{"compound": "an adatom of Ni on free-standing monolayer GaSe", "method": "HSE06", "remark": "the same atoms are lower as another defect; not checked against measurements", "binding energy of the free neutral atom to the sheet (positive if bound) [eV]": 1.30}
{"compound": "Ni adatom defect in free-standing monolayer MoSe2 (2H phase)", "method": "rev-vdW-DF2", "remark": "not checked against measurements", "binding energy of the free neutral atom to the sheet (positive if bound) [eV]": 3.02}
{"compound": "S adatom defect in free-standing monolayer WSe2 (2H phase)", "method": "HSE06", "remark": "the same atoms are lower as another defect; not checked against measurements", "binding energy of the free neutral atom to the sheet (positive if bound) [eV]": 1.34}
{"compound": "Ru adatom defect in free-standing monolayer WS2 (2H phase)", "method": "rev-vdW-DF2", "remark": "not checked against measurements", "binding energy of the free neutral atom to the sheet (positive if bound) [eV]": 2.88}
{"compound": "In adatom on freestanding monolayer 1T-HfS2", "method": "rev-vdW-DF2", "remark": "depends on the cell's size; not checked against measurements", "binding energy of the free neutral atom to the sheet (positive if bound) [eV]": 2.34}
{"compound": "an adatom of Se on free-standing monolayer 1T-PtSe2", "method": "rev-vdW-DF2", "remark": "depends on the cell's size; not checked against measurements", "binding energy of the free neutral atom to the sheet (positive if bound) [eV]": 2.18}
{"compound": "an adatom of Se on free-standing monolayer 2H-MoTe2", "method": "HSE06", "remark": "not checked against measurements", "binding energy of the free neutral atom to the sheet (positive if bound) [eV]": 1.45}
{"compound": "interstitial S inside the layer in free-standing monolayer MoS2 (2H) under 2% biaxial compression", "method": "HSE06", "remark": "the same atoms are lower as another defect; not checked against measurements", "binding energy of the free neutral atom to the sheet (positive if bound) [eV]": -4.77}